Calculated properties

Within PBEsol on r²SCAN geometries, an extra Ni atom in amorphous Zr2Al2O7 (charge -1, Fermi level at mid-gap, mean over cells' lowest sites) (remark: not checked against measurements; a learned potential made the glass; charge or spin leaves the guest in some cells) is found to have a heat of solution relative to bulk Ni of 3.74 eV and a solution energy with a gas-phase Ni atom as reference of -1.72 eV.
the Cl-doped (21-31) twin boundary in hcp Ru (substitutional at Ru site, 3.21 solute atoms/nm²) was studied in r²SCAN + Landauer transport (remark: this method missed its lab check on pure metals' clean boundaries; may not be converged), where its RA_doped − RA_clean equals 0.187 fΩ m², its RA product equals 0.954 fΩ m², its average probability of electron reflection equals 59.1 % and its specific Landauer conductance (per unit area) equals 0.6192 ×10¹⁵ S/m².
Within r²SCAN, a Si vacancy near the interface of pseudomorphic Si0.5Ge0.5 on Si(001) (7.5 Å into the Si from interface 1, at a site bonded to 4 Si, Fermi level at the VBM of Si0.5Ge0.5, against Si) (remark: one site in one model; not checked against measurements) is found to have a ΔHf (q = +2) of 4.84 eV, a ΔHf (q = +1) of 4.39 eV, a ΔHf (q = 0) of 4.00 eV, a ΔHf (q = -1) of 4.04 eV and a ΔHf (q = -2) of 4.20 eV.
An O atom (bonded to 4 In; 3.97 Å from the defect) at interstitial H (charge +1; as a hydroxyl; nearest metals In at 2.6 Å, In at 2.7 Å, In at 2.7 Å, In at 2.9 Å and In at 2.9 Å) in amorphous-phase In2O3 was studied in LAK on r²SCAN geometries (remark: such values missed their lab check; a learned potential made the glass), where its ¹⁷O QCC (C_Q) equals -1.09 MHz.
the aqueous cleavage of the Si-O bond of Si(CH3)2-O in the ring Si(CH3)2O(SiH2O)3 (a cluster model of a low-k organosilicate) by OH⁻ (extra explicit waters: 3, etchant: 1 M, mechanism: associative) was studied in ωB97M-V/C-PCM//B3LYP-D4 (remark: this method missed its lab check), where its Gibbs free energy barrier at 25 °C (largest rise from the reactants or any preceding minimum) equals 65.4 kJ/mol and its decadic logarithm of the Eyring–Polanyi rate per bond in s⁻¹ at 25 °C with etchant at 1 mol dm⁻³ equals 1.3.
Within r²SCAN ΔSCF on r²SCAN+rVV10 geometries, a C atom (in C6H17HfN2O2; bonded to 3 H and N; one of 2 alike) of the adsorbed product of the step O-Hf(NEtMe)3* + H2O2 → O-Hf(NEtMe)2(OOH)* + HNEtMe (earlier: Hf(NEtMe)4 binds at O-H and loses NEtMe as HNEtMe) on α-cristobalite SiO2(101) surface with 4.9 single silanol groups per nm² (adsorbate coverage of 0.61 per nm²) (remark: not checked against measurements; the product may have lower forms) is found to have a C 1s core-level shift (CLS) vs. C bonded to 3 H and N in gas-phase TEMAH, averaged over 4 such atoms of -0.17 eV, an initial-state term of the C 1s BE shift, ref. C bonded to 3 H and N in gaseous Hf(NEtMe)4 (average of 4 such atoms) of 0.15 eV and a C 1s CLS final-state contribution (ref. C bonded to 3 H and N, gaseous Hf(NEtMe)4, mean over 4 such atoms) of -0.32 eV.
Within HISS, one H substituting for O in amorphous In-Hf-Zn oxide (In:Hf:Zn = 3:1:2) (remark: a learned potential made the glass; not checked against measurements) is found to have a spread (1σ) over sites in the reaction energy per H of H2 gas filling the vacancy, with charge 0 empty and +1 filled and the Fermi energy at the CBM of 0.61 eV and a spread (1σ) over sites in the reaction energy per H of H2 gas filling the vacancy, with charge +2 empty and +1 filled and the Fermi energy at the CBM of 0.36 eV.
the reaction Ir(hfac)(CO)2* → Ir(hfac)(CO)* + CO* on Ir(111) precovered with 4.3 C2H5 per nm² (1.61 nm² cell, hfac: hexafluoroacetylacetonate) was studied in harmonic transition-state theory on r²SCAN+rVV10//rev-vdW-DF2 (remark: the same calculation in rev-vdW-DF2 missed its lab check on clean surfaces' barriers; any barrier to entering the layer is left out; may be too fast, as any rise to the separated fragments isn't counted), where its common logarithm of the reaction probability per surface collision from the gas phase at 300 °C, layer blocking not included equals 0.0.
adsorbed Al(CH3)3 on Mo(110) with preadsorbed Cl at 5.3 atoms/nm² (surface cell area 1.12 nm²) was studied in RPBE//rev-vdW-DF2 (remark: the same calculation in rev-vdW-DF2 missed its lab check on clean surfaces; an adsorbed state may be short-lived), where its adsorbate binding energy (negative = attractive) equals 0.53 eV and its shift in adsorption energy vs. the clean surface (positive if weaker) equals 1.10 eV.
a lone Ta adatom at a square-microfaceted A step on Pt(111) was studied in transition-state theory on r²SCAN+rVV10 with PBEsol's prefactor (remark: this method missed its lab check on barriers; the adatom is metastable, as it's lower once it enters or rearranges the surface; the program warned about an electronic state; the slab's magnetism may be an artefact), where its Γ_edge per path for hops along the step foot at 25 °C equals 2.5e-05 s⁻¹, its Γ_edge per path for hops along the step foot at 100 °C equals 0.070 s⁻¹, its Γ_edge per path for hops along the step foot at 250 °C equals 590 s⁻¹ and its Γ_edge per path for hops along the step foot at 400 °C equals 88000 s⁻¹.
Cl substituting for Si at the Σ9 (221)[1-10] symmetric tilt grain boundary of fluorite CoSi2 (0.79 solutes per nm² of boundary) was studied in GGA-PBEsol (remark: not checked against measurements), where its segregation energy at the most favourable site relative to the corresponding bulk CoSi2 site, negative if bound equals -0.82 eV.
Silicon at the hafnium position next to silicon at the hafnium position in baddeleyite-type hafnium oxide (energetically preferred configuration in each charge state) was studied in HSE (remark: the supercell may bias an open shell's anisotropy; it may have changed its form; not checked against measurements), where its strain-induced shift in formation energy under -2% in-plane biaxial strain on (001), q = +1, EF = E_VBM equals -788 meV.